DFT results

Compound & Case & Theory & Remark & (2+/+) thermodynamic transition level above the valence band edge [eV] & (+/0) thermodynamic transition level above the valence band edge [eV] \\
\hline
periclase (magnesium monoxide) & C-for-Mg substitution & G0W0@r2SCAN + r2SCAN relaxation energies & the host's gap may be too narrow; not converged with the cell's size; not checked against measurements & 3.74 & 4.32 \\